compound  symmetry  system  theory  remark  total spin population on the H atoms [electrons]  total spin population on the La atoms [electrons]  total spin population on the O atoms [electrons]  total spin population on the Si atoms [electrons]  total spin population on the Zr atoms [electrons]
ZrSiO4  I41/amd, No. 141  nearest-neighbor La_Zr–H_i pair, Q = +2, S = 1, ~C1  r2SCAN on HSE06 geometries  the defect's images may have set the spin's place  0.00  0.01  2.06  -0.03  -0.04